Crystal	System	Method	Remark	E_ads for reactive adsorption from the gas phase (negative if exothermic) [eV]
atomic F adsorbed on α-cristobalite SiO2(101) with 2.4 OSiMe3 and 2.4 OH per nm²	coverage 0.61 per nm², reacted: on 1 Si, CH3 came loose from the slab, and in the surface 1 Si-C bond opened	RPBE-D3//r2SCAN+rVV10	not checked against measurements; one of several forms of this termination; other products may be lower	-3.30